Computed values

1. CaTlNaF6 in P42nm, no. 102: DFT (r2SCAN) calculated lowest direct bandgap including spin-orbit interaction 4.45 eV
2. Rb2Li2P2Se6 in C2/m: r²SCAN+rVV10 Rb 4p electron count per atom (filled states) 6.0, normalized first moment of the occupied Rb 4p projected density of states about the VBM -10.77 eV, P 3p electron count per atom (filled states) 3.0, Se 4p electron count per atom (filled states) 4.7, normalized first moment of the occupied Se 4p projected density of states about the VBM -2.11 eV
3. Ca2CeS4 in Pbam: DFT (r2SCAN) formation energy -2.23 eV atom⁻¹
4. Sn4Pd4Y3 in Immm, no. 71: DFT (r2SCAN) imaginary part of the interband dielectric function at 0.5 eV 43, imaginary part of the interband dielectric function at 0.75 eV 35, imaginary part of the interband dielectric function at 1 eV 34, imaginary part of the interband dielectric function at 1.25 eV 23, imaginary part of the interband dielectric function at 1.5 eV 20, imaginary part of the interband dielectric function at 2 eV 15
5. GaZnCuSr in R3m, no. 160: DFT (r2SCAN) (remark: metallic, and in good metals electrons carry most of the heat) κ_e (Wiedemann–Franz, 300 K) 26 W m⁻¹ K⁻¹, ratio of bulk to shear moduli (K/G) 2.12, longitudinal sound velocity 4.03 km/s, v_t 2.17 km/s, average acoustic velocity 2.42 km/s, Θ_D 258 K, κ_ph,min 0.60 W m⁻¹ K⁻¹
6. PuPt2Si2 in P4/nmm: DFT (r2SCAN) DOS at E_F with SOC 0.73 per eV per atom
7. AuRhY2 in P4/mmm, no. 123: DFT (r2SCAN) width of the photon-energy range with hyperbolic dispersion 0.00 eV, interband ε_2 averaged over 800–2500 nm 14
8. Cs3K2OsO6 in C2/m: DFT (r2SCAN) orbital-resolved DOS at E_F for Os 5d (eV⁻¹ per Os atom) 1.41, orbital-resolved DOS at E_F for O 2p (eV⁻¹ per O atom) 0.28
9. C14H18Cl2N2O2 in P-1, no. 2: r²SCAN+rVV10 average volume of carbon atoms by Bader partitioning 10.1 Å^3, average volume of hydrogen atoms by Bader partitioning 4.8 Å^3, average volume of oxygen atoms by Bader partitioning 14.1 Å^3, average volume of nitrogen atoms by Bader partitioning 13.5 Å^3, average volume of chlorine atoms by Bader partitioning 34.6 Å^3
10. CuRh2Sc3 in P4/mmm, no. 123: DFT (r2SCAN) nearest-neighbour Sc–Rh distance 2.78 Å, nearest-neighbour Sc–Cu distance 2.80 Å
11. IrCo4 in Imma, no. 74: DFT (r2SCAN) total magnetic moment per atom 1.68 Bohr magnetons per atom
12. KTaO3 in Pm-3m: DFT (r2SCAN) electron effective mass 0.46 m_e; vs experiment: electron mass = 0.69 m_e (perovskite)
13. ordered ZrTiGe0.5Si0.5 in P4mm, no. 99: DFT (r2SCAN) unscreened plasma energy of the conduction electrons 3.40 eV, unscreened plasma energy (minimum over polarisation directions) 2.33 eV, lowest plasmon energy 17.18 eV, solar absorptance of an opaque sample 47 %, daylight transmittance of a 10 nm film 24 %, width of the photon-energy range with hyperbolic dispersion 0.00 eV
14. In2Pd4Sr3 in C2/m, no. 12: DFT (r2SCAN) average volume of strontium atoms by Bader partitioning 20.7 Å^3, average volume of palladium atoms by Bader partitioning 27.6 Å^3, average volume of indium atoms by Bader partitioning 26.9 Å^3
15. bismuth cuprate (Bi2CuO4) in I4/mmm, no. 139: DFT (r2SCAN) ratio of bulk to shear moduli (K/G) 2.64, longitudinal sound velocity 4.84 km/s, v_t 2.43 km/s, average acoustic velocity 2.73 km/s, Θ_D 339 K, κ_ph,min 0.94 W m⁻¹ K⁻¹
16. Bi2PdSc6 in P-62m, no. 189: DFT (r2SCAN) shear elastic modulus 39.6 GPa, tensile modulus 101 GPa, Poisson ratio (ν) 0.27, volumetric mass density 6.23 g/cm3, bulk modulus B 72.4 GPa, universal anisotropy index (5G_V/G_R + K_V/K_R − 6) 0.22